DFT results

1. Al$_{2}$Co$_{3}$Mo (101) surface [P4/mmm], 5.2 Å thick film: GGA-PBEsol electronic density of states near the Fermi level (within about 0.2 eV) 0.839 states/eV per atom
2. OSc$_{6}$Sn$_{2}$ [P$\bar{3}$m1]: HISS computed band-gap energy 0.00 eV
3. HfN$_{4}$NbTa$_{2}$ (11$\bar{2}$0) surface [P3m1], 7.5 Å thick film: r²SCAN+SOC (remark: doubtful: it includes the strain energy of another functional's geometry) surface energy σ 2.66 J m⁻²
4. As$_{4}$MoNb [P2/m]: r²SCAN cell parameter a 7.783 Å, unit-cell edge length b 3.375 Å, lattice parameter c 8.672 Å, mass per unit volume 7.684 g/cm3, mean distance to the closest neighbouring atom 2.581 Å, β (conventional cell) 112.1 deg
5. eitelite C$_{2}$MgNa$_{2}$O$_{6}$, gallium dopant on a carbon site (Ga$_{\mathrm{C}}$), sublattice concentration 1/8: r²SCAN cell parameter a 4.999 Å, lattice parameter c 16.30 Å, average distance from the impurity site to the 3 nearest atoms 1.752 Å, volume change per atom 3.876 %
6. lutetium tantalate [P2/c], iridium dopant on a lutetium site (Ir$_{\mathrm{Lu}}$), sublattice concentration 1/4: r²SCAN substitution energy 9.32 eV
7. GeSiZr [Pm]: HSE cell volume per atom 17.3 Å³ per atom
8. ZrTi6Sb6 [P6/mmm], (10-11) surface, 12.9 Å film: GGA-PBEsol surface energy σ 1.28 J m⁻²